DFT results

A Zn atom (neighbours O at 1.92, 1.93 and 2.02 Å; H at 1.87 Å; nearest metal Ga at 2.93 Å; 1.87 Å from the defect) at an O vacancy holding one H (charge +1; as H on metal; the missing O was bonded to 2 In and 2 Zn; nearest metals Zn at 1.9 Å, In at 2.0 Å, In at 2.4 Å, Zn at 2.5 Å and Zn at 3.8 Å) in a-InGaZnO4 was studied in r²SCAN ΔSCF (remark: not checked against measurements; a learned potential made the glass; without the cell's charged background, about 0.2 eV higher per unit of positive charge), where its ΔBE(Zn 2p) relative to the Zn mean in the defect-free film equals 0.21 eV.